First-principles data

ωB97M-V//ωB97X-D3(BJ) run on gaseous Rh(thd)(CO), name: carbonyl(2,2,6,6-tetramethyl-3,5-heptanedionato)rhodium finished: Rh 4d share of the extra electron's orbital in the relaxed anion = 52 %, Rh 5s share of the extra electron's orbital in the relaxed anion = 31 %, O 2p share of the extra electron's orbital in the relaxed anion = 6 %, C 2p share of the extra electron's orbital in the relaxed anion = 4 %, root-mean-square radius of the extra electron's orbital in the relaxed anion = 1.6 Å
ωB97M-V//ωB97X-D3(BJ) run on gaseous RhS2, name: rhodium disulfide (remark: a ground state's spin is unsure; spin-contaminated; lacks the spin-orbit correction) finished: Rh 4d share of the extra electron's orbital in the relaxed anion = 42 %, S 3p share of the extra electron's orbital in the relaxed anion = 36 %, Rh 5s share of the extra electron's orbital in the relaxed anion = 20 %, root-mean-square radius of the extra electron's orbital in the relaxed anion = 1.9 Å